isoferroplatinum (FePt3), biaxially strained by +0.8% in the (001) plane by MEAM (force field) (remark: not the ground state) → strain energy 1.237 meV per atom, average in-plane normal stress (+ tensile, − compressive) 1.701 GPa
ZnGaF5 (space group Immm), uniaxially strained by -3% along [100] by PBEsol (remark: doubtful: two programs disagree under PBEsol) → strain energy 10.18 meV per atom